Computed values

Task: estimate the RPBE//rev-vdW-DF2 result for CH2CC adsorbed on Mo(110) (remark: the same calculation in rev-vdW-DF2 missed its lab check).
Answer: formation energy (against CH4(g) and H2(g)) 3.28 eV

Task: estimate the r2SCAN ΔSCF on r2SCAN+rVV10 geometries result for a surface Ga atom (bonded to 4 O, and to N of the adsorbate; 2.3 Å below the adsorbate-free surface's top heavy atom) beside intact adsorbed HNMe2 on amorphous InGaZnO₄ with 6.9 OH groups/nm² (adsorbate coverage of 0.86 per nm²) (remark: its lab check passed, but had no case like this; one small patch, and a learned potential made the glass; the surface is metastable, as it has a lower form; its calibration, in a metal, may not carry over).
Answer: core-level Ga 2p3/2 binding energy (from the vacuum level of the adsorbate-free surface, calibrated to one measured line) 1122.17 eV

Task: estimate the ωB97M-V//ωB97X-D3(BJ) result for the gas-phase dissociation Mo(O)MeCl → MoOCl + CH3 (remark: not checked against measurements).
Answer: bond dissociation energy at 0 K 2.81 eV

Q: What does HSE06+rVV10 on r2SCAN+rVV10 geometries give for single Ni atom on free-standing monolayer 1H-WS₂ with a single W vacancy (adatom binding site, substrate supercell of 80 atoms)?
A: The highest filled level relative to the vacuum (on the atom's side) is -5.75 eV and the lowest empty level relative to the vacuum (on the atom's side) is -4.73 eV.

Q: What does CCSD(T)//ωB97X-D3(BJ) give for the gas-phase dissociative electron attachment e⁻ + OiPr → MeCHO + CH3⁻ (parent molecule: isopropoxyl radical) (remark: not checked against measurements)?
A: The thermochemical threshold energy at 0 K is 0.16 eV.

Task: estimate the r2SCAN+rVV10//rev-vdW-DF2 result for the elementary step *CH₂OH → *HCHO + *H on the Ni/Si-terminated (010) facet of NiSi in the cell setting with b < a < c (remark: the same calculation in rev-vdW-DF2 missed its lab check).
Answer: activation barrier from the adsorbed reactant 0.39 eV

Task: estimate the scalar-relativistic PBE0 result for an isolated neutral Mn–Bi atom pair (lowest potential curve found, separated-atom asymptote set to zero) (remark: not checked against measurements).
Answer: interaction energy (0.8 Å apart) 484.9 eV and interaction energy (0.9 Å apart) 305.1 eV

Task: estimate the HSE06 ΔSCF on r2SCAN geometries result for an O atom (of a hydroxyl; neighbours In at 2.08 Å (which has 4 O), In at 2.14 Å (6 O); H at 1.025 Å; 1.03 Å from the defect) at an O vacancy holding two H (charge +2; as one H on metal and a hydroxyl; the missing O was bonded to 3 In and 1 Ga; nearest metals In at 2.1 Å, Ga at 2.1 Å, In at 2.4 Å, In at 2.6 Å and In at 3.3 Å) in amorphous InGaO_x (In/Ga = 2/1) (remark: a learned potential made the glass; without the cell's charged background, about 0.2 eV higher per unit of positive charge).
Answer: core-level O 1s binding-energy shift (relative to its element's mean in the defect-free film) 1.07 eV

Task: estimate the r2SCAN ΔSCF on HSE06 geometries result for a Si atom (bonded to 4 O at 1.59 to 1.71 Å; 2.3 Å from the defect's centre; 1.8 Å into the amorphous SiO2 from the interface) at interstitial H (charge +1; 2.3 Å into the amorphous SiO2 from the interface) in a stack of a-HfO₂ on a-SiO₂ (remark: atoms' shifts narrowly missed their lab check; one small model of the interface; includes a wider rearrangement of the stack; atoms move off their sites; the frozen core made Si's shifts 12% too large in test molecules).
Answer: core-level Si 2p binding-energy shift (relative to the mean line inside the amorphous SiO2 without the defect) 0.38 eV

Task: estimate the LAK on r2SCAN geometries result for an O atom (bonded to 1 In and 2 Zn; to 1 In and 3 Zn without the defect; 3.40 Å from the defect) at interstitial H (charge -1; as a hydroxyl; nearest metals Zn at 2.5 Å, Zn at 2.6 Å, In at 2.7 Å, In at 2.9 Å and Zn at 2.9 Å) in amorphous InGaZnO_x (In/Ga/Zn molar ratio 2/1/3) (remark: such values missed their lab check; a learned potential made the glass; it may ionize in a larger cell; metals trap two of the electrons, and in HSE06 such forms are almost never as stable as charge +1).
Answer: quadrupole coupling C_Q of ¹⁷O 3.13 MHz

Q: What does scalar-relativistic ωB97M-V give for an isolated neutral F–Ca atom pair (lowest potential curve found, separated-atom asymptote set to zero) (remark: not checked against measurements)?
A: The interaction energy (1.5 Å apart) is -2.004 eV and the interaction energy (1.6 Å apart) is -3.725 eV.

Q: What does ωB97M-V//ωB97X-D3(BJ) give for the Br⁻ + PtBr⁺ ion-pair channel of gas-phase PtBr₂ under electron impact (remark: not checked against measurements)?
A: The thermochemical threshold energy at 0 K is 8.86 eV.

Q: What does ωB97M-V//r2SCAN+rVV10 give for the reaction GaMe3 → GaMe2* + Me* (GaMe3 = trimethylgallium) on amorphous Al₂O₃ with 7.2 OH/nm² (1.11 nm² supercell) (remark: r2SCAN+rVV10 missed its lab check on barriers; includes a surface proton's move; one patch of a glass that a learned potential made; other bonds change too; the slab has a lower form)?
A: The activation barrier (from the adsorbed state) is 1.70 eV.

Q: What does r2SCAN+rVV10 give for the reaction Si-O + H2O → Si-OH + H-O of one molecule with one Si-O bond in amorphous Si2N2O (at one 1.64 Å bond picked as typical, with the attacked Si bonded to 1 O and 3 N, and the leaving O to 2 Si at an angle of 114° to the bond, in the product) (remark: a learned potential made the glass; other bonds change too; the attacked bond doesn't fully break)?
A: The distance from the attacked Si to the leaving O is 1.80 Å, the distance from the attacked Si to the molecule's O is 1.92 Å, the distance from the molecule's O to the transferred H is 3.12 Å and the distance from the leaving O to the transferred H is 1.03 Å.

Q: What does ωB97M-V//ωB97X-D3(BJ) give for dissociative electron attachment to gas-phase Se(CF₃)Cl yielding Se(CF₃)⁻ + Cl (remark: not checked against measurements)?
A: The thermochemical threshold energy at 0 K is -0.32 eV.

Task: estimate the HSE06 ΔSCF result for a Si atom (bonded to 4 N at 1.67 to 1.90 Å; 3.3 Å from the defect's centre; 0.4 Å into the amorphous Si3N4 from the interface at the N face (000-1) of Al0.25Ga0.75N) at an N vacancy (charge +1; 1.4 Å into the amorphous Si3N4 from the interface at the N face (000-1) of Al0.25Ga0.75N) in a stack of Al₀.₂₅Ga₀.₇₅N/Si₃N₄ heterostructure formed on the polar surfaces of Al₀.₂₅Ga₀.₇₅N (remark: atoms' shifts narrowly missed their lab check; one small model of the interface; atoms move off their sites; the frozen core made Si's shifts 12% too large in test molecules).
Answer: core-level Si 2p binding-energy shift (relative to the same atom without the defect) 0.12 eV

Q: What does transition-state theory on ωB97M-V//r2SCAN+rVV10 give for the reaction PhCOOH → C7H5O2* + H* (by O-H scission, opening one of the surface's Si-N bonds; PhCOOH = benzoic acid) on amorphous Si₃N₄ film surface with NH₂ and NH site densities of 4.3 and 4.3 nm⁻², respectively (cell footprint 1.16 nm², gas pressure set to 10 Pa) (remark: r2SCAN+rVV10 missed its lab check on sticking probabilities; its edge-sharing tetrahedra may be unusually reactive; one patch of a glass that a learned potential made; the saddle covers only part of the step; the slab has a lower form; with estimated vibrations)?
A: The Arrhenius activation energy of the reaction from the adsorbed state (250 °C) is 0.48 eV, the log10 of the rate constant of the reaction from the adsorbed state in s⁻¹ (250 °C) is 8.2, the log10 of the reverse rate constant in s⁻¹ (250 °C) is 6.0 and the log10 of the forward rate per site in s⁻¹, ignoring the reverse reaction (250 °C) is 4.2.

Q: What does r2SCAN ΔSCF on r2SCAN+rVV10 geometries give for an N atom (in H4HfN2; bonded to 2 H and Hf; accepting an H bond from N; one of 2 alike) of the adsorbed product of the step N-H* + N-Hf(NH2)3* → (N)2Hf(NH2)2* + NH3 (earlier: HfCl4 binds at N-H and loses Cl as HCl, then NH3 replaces the grafted group's Cl with NH2, releasing HCl (three times)) on AlN(10-10), with one NH2 on each top Al and one H on each top N (coverage 1.08 per nm²) (remark: not checked against measurements; the product may have lower forms)?
A: The core-level N 1s binding-energy shift (relative to N bonded to 3 H in gaseous NH3) is -3.30 eV, the initial-state part of the N 1s shift (relative to N bonded to 3 H in gaseous NH3) is -0.57 eV and the final-state (screening) part of the N 1s shift (relative to N bonded to 3 H in gaseous NH3) is -2.73 eV.

Q: What does RPBE give for Co segregated at the Σ5 (310)[001] symmetric tilt grain boundary in bcc Nb (solute concentration at the boundary of 1 atom/0.86 nm²) (remark: the same calculation in r2SCAN missed its lab check; the two sides sheared, so it depends on the coverage)?
A: The segregation energy from a substitutional site in bulk Nb (negative if bound) (most stable site) is -0.90 eV.

Task: estimate the scalar-relativistic r2SCAN result for an isolated neutral Sc–Sr atom pair (energies in the center-of-mass system, collision at zero impact parameter, lowest state found) (remark: not checked against measurements).
Answer: distance of closest approach (at 1 eV) 2.294 Å, distance of closest approach (at 3 eV) 1.999 Å, distance of closest approach (at 10 eV) 1.677 Å, distance of closest approach (at 30 eV) 1.388 Å, distance of closest approach (at 100 eV) 1.074 Å and distance of closest approach (at 300 eV) 0.815 Å

Q: What does r²SCAN give for cubic AlAs [F4̄3m] (tensile axis ∥ [111], all other σ_ij = 0)?
A: The distance between the Al-As neighbours that the load stretches most (at 0% tensile strain) is 2.457 Å, the distance between the Al-As neighbours that the load stretches most (at 1% tensile strain) is 2.471 Å, the distance between the Al-As neighbours that the load stretches most (at 2.5% tensile strain) is 2.494 Å, the distance between the Al-As neighbours that the load stretches most (at 5% tensile strain) is 2.536 Å, the distance between the Al-As neighbours that the load stretches most (at 7.5% tensile strain) is 2.585 Å and the distance between the Al-As neighbours that the load stretches most (at 10% tensile strain) is 2.641 Å.

Q: What does r2SCAN+rVV10 give for BCl3 adsorbed on bare Si(100), with buckled dimers (p(2×2)) (coverage 0.85 per nm², intact) (remark: this method missed its lab check; at best metastable, as a reacted form is lower in r2SCAN+rVV10)?
A: The adsorption energy (negative if bound) is -1.10 eV.

Q: What does rev-vdW-DF2 give for SiBr₂CH₃/t-MoSi₂(112) (Si-terminated) (remark: this method missed its lab check; some starts fell apart, so it may be short-lived)?
A: The formation energy (against CH4(g), SiH4(g), HBr(g) and H2(g)) is -2.63 eV.

Task: estimate the RPBE result for O at the asymmetric 70° grain boundary (10 -6 -4 1)/(8 -6 -2 -9) in hcp Ru (lowest arrangement found, 1.99 solute atoms per nm²) (remark: not checked against measurements; the solute changed the boundary's structure).
Answer: segregation energy from its most stable site in bulk Ru (negative if bound) (mean per solute atom) -2.57 eV

Q: What does ωB97M(2) with measured sublimation enthalpies give for the reaction Ni(dmap)2(g) + H2(g) → Ni(s) + 2 CH3CHCHN(CH3)CH3(g) + 2 H2O(g) (dmap: 1-dimethylamino-2-propoxide) (remark: the same calculation in ωB97M-V missed its lab check)?
A: The reaction enthalpy at 298 K is 1.03 eV.

Task: estimate the harmonic transition-state theory on r2SCAN+rVV10//rev-vdW-DF2 result for CH₂C(CH)CH₂(a) → CH₂C(CH)CH(a) + H(a) on the (110) face of CsCl-prototype RuSi terminated by both Ru and Si (remark: the same calculation in rev-vdW-DF2 missed its lab check on barriers).
Answer: log10 of the forward rate constant in s⁻¹ (200 °C) 6.0, log10 of the forward rate constant in s⁻¹ (300 °C) 7.2, log10 of the forward rate constant in s⁻¹ (400 °C) 8.0 and log10 of the backward rate constant in s⁻¹ (300 °C, per site at unit coverages) 9.1

Q: What does r2SCAN+rVV10 give for the reaction O-H* + Ru(cymene)(chd) → O-Ru(chd)(cymene·H)* (Ru(cymene)(chd) = (1,3-cyclohexadiene)(p-cymene)ruthenium) at a full inhibitor layer of (dimethylamino)trimethylsilane (bound by SiMe3(NMe2) + H* → SiC3H9* + C2H7N; 2.8 per nm²), less one molecule per cell, on amorphous SiO₂ with 4.1 OH/nm² (1.45 nm² supercell) (remark: not checked against measurements; one patch of a glass that a learned potential made; the slab has a lower form)?
A: The transition-state energy (relative to the separated reactants) is 1.47 eV, the activation barrier (from the adsorbed state) is 2.37 eV, the shift of the transition-state energy by the inhibitor (inhibited less uninhibited surface, each at its best site) is 1.18 eV and the reaction energy (from the separated reactants to the adsorbed products) is 0.34 eV.

Q: What does rev-vdW-DF2 give for B2H6 adsorbed on bare Co(0001) (coverage 1.19 per nm², reacted: split into B2H5 (on Co) and H (on Co), 2 B-H bonds opened)?
A: The shortest bond from adsorbate B to surface Co is 2.07 Å.

Task: estimate the HSE06 result for a boron substitutional on hafnium (B_Hf) in baddeleyite-type HfO₂ (charge +1, spin 1, about C1 symmetry, nucleus: O with 3 Hf at 2.08 to 2.18 Å and 1 O at 2.19 Å, 4.69 Å from the atom with the most spin) (remark: a lower, rearranged state exists).
Answer: net p spin on the atom (in its PAW sphere) 0.267 electrons

Task: estimate the B3LYP-D4/C-PCM result for the first intermediate in the cleavage of the Si–Ge bond of the SiGe cluster model SiH(OH)₂-GeH₃ by HF₂⁻ in water (3 further explicit waters, etchant at 1 mol/L, associative path; at this point: adduct).
Answer: Si-Ge distance (bond to the leaving group) 2.402 Å, Si-F distance (new bond) 1.790 Å and angle between the new bond and the bond to the leaving group 89 degrees

Q: What does r²SCAN give for polar orthorhombic (Pca21) HfO2 with Al on 12.5% of the cation sites and compensating vacancies on 3.12% of the O sites (stress-free, one quasi-random Hf28Al4O62 cell, lowest unconstrained path found for polarization reversal in 32 formula units) (remark: not checked against measurements; a more distorted form of the stress-free polar phase is lower)?
A: The switching barrier is 80.1 meV per formula unit.

Q: What does r2SCAN+rVV10 on r2SCAN geometries give for interstitially incorporated Cu in amorphous TeO₂ (mean over the most stable site of each cell) (remark: not checked against measurements; a learned potential made the glass)?
A: The transition level above valence band (+2/+1) is 1.27 eV and the transition level above valence band (+1/-1) is 1.82 eV.